| compound | symmetry | system | theory | remark | calculated bandgap energy [eV] |
|---|---|---|---|---|---|
| CoSb2O3Br2 | P-1 | sheet, 1 layer | HISS | not the ground state | 4.01 |